Simulation summary

Ta2VN3 (P-3m1), at 1.5 GPa; DFT-PBEsol; V/N 10 Å³ per atom